Calculated properties

Fe2S3 (space group Cmc2_1)
functional: r²SCAN+rVV10
rigidity modulus: 19 GPa
modulus of elasticity: 46 GPa

ordered AgGa0.5Al0.5S2 (space group I-4)
functional: r2SCAN
rigidity modulus: 20 GPa
modulus of elasticity: 55 GPa

In7Pa3O18 (space group P-1)
functional: r2SCAN
rigidity modulus: 58 GPa
modulus of elasticity: 154 GPa

O6SiTeTl2 (space group P-31c)
functional: r²SCAN+rVV10
rigidity modulus: 31 GPa
modulus of elasticity: 76 GPa

Co4Fe2GaSi (space group P4/mmm)
functional: r2SCAN
rigidity modulus: 117 GPa
modulus of elasticity: 298 GPa

Fe2O5Ti (space group Cc)
functional: r²SCAN+U
rigidity modulus: 85 GPa
modulus of elasticity: 221 GPa

Co2NiPt (space group Cmcm)
functional: r2SCAN
rigidity modulus: 82 GPa
modulus of elasticity: 221 GPa

Fe7B3 (space group P63mc)
functional: r2SCAN
rigidity modulus: 95 GPa
modulus of elasticity: 249 GPa

LaNiCu2 (space group Pmma)
functional: r²SCAN+rVV10
rigidity modulus: 31 GPa
modulus of elasticity: 84 GPa

AuRe3Se4 (space group P-1)
functional: r²SCAN+rVV10
rigidity modulus: 28 GPa
modulus of elasticity: 71 GPa

O6Rh2W (space group P4_2/mnm)
functional: r²SCAN+U
rigidity modulus: 92 GPa
modulus of elasticity: 246 GPa

CoFe4Mn3 (space group I4/mmm)
functional: r2SCAN
rigidity modulus: 83 GPa
modulus of elasticity: 210 GPa

Al4Fe3Ge (space group P4/nmm)
functional: r2SCAN
rigidity modulus: 111 GPa
modulus of elasticity: 255 GPa

B2Fe4V5 (space group Cmmm)
functional: r2SCAN
rigidity modulus: 121 GPa
modulus of elasticity: 288 GPa

Bi2IrO6 (space group R-3)
functional: r2SCAN
rigidity modulus: 38 GPa
modulus of elasticity: 96 GPa

Al2B2Fe3 (space group Cmmm)
functional: r2SCAN
rigidity modulus: 123 GPa
modulus of elasticity: 298 GPa